{"compound": "AlCoNiPt", "space_group": "R3m", "system": "(11-20) facet, film thickness 4.0 Å", "method": "DFT-r2SCAN", "work function φ [eV]": 4.57}
{"compound": "GeZr2", "space_group": "I4/mmm", "system": "(100) facet, film thickness 3.9 Å", "method": "DFT-HSE06", "work function φ [eV]": 3.60}